Calculated properties

With MACE-MPA-0 (machine-learned potential), we obtain for TiGaSb (Fdd2) (+2.4% biaxial strain in the (010) plane) an energy relative to the unstrained structure of 9.117 meV/atom and a mean biaxial stress (tension positive) of 3.144 GPa. Calculations on a nanosheet of ordered W0.5Mo0.5S2 (+3.2% uniaxial strain along the shortest lattice vector) with Stillinger-Weber (force field) yield an energy relative to the unstrained structure of 9.404 meV/atom and a 2D uniaxial stress σ (positive in tension) of 3.268 N/m. With PET-OMat-S (machine-learned potential), we obtain for hexagonal close-packed rhenium (uniaxial strain ∥ [1-100]: -0.8%) an energy relative to the unstrained structure of 1.099 meV/atom and a uniaxial stress (tension positive) of -2.978 GPa. With RPBE, we obtain for Zn2TeSe (P-4m2) (+1% biaxial strain in the (100) plane) an energy relative to the unstrained structure of 1.517 meV/atom and a mean biaxial stress (tension positive) of 0.837 GPa. Calculations on wurtzite aluminium arsenide (P6_3mc) (+3% isotropic strain within the (0001) plane) with SevenNet-0 (machine-learned potential) yield an energy relative to the unstrained structure of 17.19 meV/atom and a mean biaxial stress (tension positive) of 3.679 GPa. With PET-OMat-S (machine-learned potential), we obtain for Hf2TiCrN4 (P2/m) (+1% isotropic strain within the (100) plane) an energy relative to the unstrained structure of 2.949 meV/atom and a mean biaxial stress (tension positive) of 4.546 GPa. Calculations on WMoO6 (Cmm2) (+3% uniaxial strain along [001], other dimensions held) with r2SCAN yield an energy relative to the unstrained structure of 4.893 meV/atom and a uniaxial stress (tension positive) of 3.724 GPa. With GFN1-xTB (tight binding), we obtain for Ga3Al3NAs5 (Pmm2) (-1.6% isotropic strain within the (001) plane) an energy relative to the unstrained structure of 3.254 meV/atom and a mean biaxial stress (tension positive) of -1.611 GPa. Calculations on GaAl4As5 (Imm2) (+1% uniaxial strain along [001]) with LDA yield an energy relative to the unstrained structure of 0.518 meV/atom and a uniaxial stress (tension positive) of 0.768 GPa. Calculations on Au2BiScO4 (P-3m1) (-1.5% isotropic strain within the (0001) plane) with r2SCAN yield an energy relative to the unstrained structure of 3.332 meV/atom and a mean biaxial stress (tension positive) of -2.035 GPa. With PBEsol, we obtain for orthorhombic tridymite (silicon(IV) oxide) (C222_1) (-0.75% isotropic strain within the (001) plane) an energy relative to the unstrained structure of 0.571 meV/atom and a mean biaxial stress (tension positive) of -0.411 GPa. With PET-OMAD-S (machine-learned potential), we obtain for MoP2 (C2/m) (+3% biaxial strain in the (001) plane) an energy relative to the unstrained structure of 24.02 meV/atom and a mean biaxial stress (tension positive) of 8.454 GPa. Calculations on In2GeSiO7 (Cm) (+2.4% isotropic strain within the (010) plane) with PBE yield an energy relative to the unstrained structure of 8.279 meV/atom and a mean biaxial stress (tension positive) of 4.519 GPa. Calculations on TaNbN (Cm) (+0.8% isotropic strain within the (001) plane) with MACE-MPA-0 (machine-learned potential) yield an energy relative to the unstrained structure of 1.974 meV/atom and a mean biaxial stress (tension positive) of 2.883 GPa. Calculations on cubic Laves phase HfCo2 (uniaxial strain ∥ [001]: +2%) with PET-OMat-S (machine-learned potential) yield an energy relative to the unstrained structure of 2.607 meV/atom and a uniaxial stress (tension positive) of 3.080 GPa. Calculations on ordered Hf0.5Zr0.5Cl4 (P2) (+1% isotropic strain within the (001) plane) with optB88-vdW yield an energy relative to the unstrained structure of 0.706 meV/atom and a mean biaxial stress (tension positive) of 0.406 GPa. With LDA, we obtain for cubic LaAlO3 (Pm-3m) (-1.5% uniaxial strain along [111]) an energy relative to the unstrained structure of 3.098 meV/atom and a uniaxial stress (tension positive) of -6.272 GPa. With PET-OMat-S (machine-learned potential), we obtain for ordered Si0.5Ge0.5 (P-6m2) (+1.6% uniaxial deformation along [11-20], cell otherwise fixed) an energy relative to the unstrained structure of 2.361 meV/atom and a uniaxial stress (tension positive) of 2.176 GPa. With PW91, we obtain for CrBiMoSb3 (Pm) (uniaxial strain ∥ [100]: +1.2%) (remark: doubtful) an energy relative to the unstrained structure of 0.990 meV/atom and a uniaxial stress (tension positive) of 1.065 GPa. Calculations on rock-salt stannous telluride (Fm-3m) (+1% isotropic strain within the (001) plane) with LDA yield an energy relative to the unstrained structure of 2.665 meV/atom and a mean biaxial stress (tension positive) of 1.386 GPa. With PBEsol, we obtain for ordered Sn1.5Ge1.5N4 (Pm) (-1.5% isotropic strain within the (001) plane) an energy relative to the unstrained structure of 3.822 meV/atom and a mean biaxial stress (tension positive) of -2.793 GPa. Calculations on Sn2SiGe3 (P3m1) (+1.5% isotropic strain within the (0001) plane) with PBEsol yield an energy relative to the unstrained structure of 4.649 meV/atom and a mean biaxial stress (tension positive) of 2.003 GPa. Calculations on RuSe2 (ruthenium diselenide) (Pnnm) (uniaxial strain ∥ [010]: -2.4%) with PBEsol yield an energy relative to the unstrained structure of 10.38 meV/atom and a uniaxial stress (tension positive) of -7.674 GPa. With PBEsol, we obtain for Cs2SnPbCl6 (P4/mmm) (+1% isotropic strain within the (001) plane) an energy relative to the unstrained structure of 0.954 meV/atom and a mean biaxial stress (tension positive) of 0.624 GPa.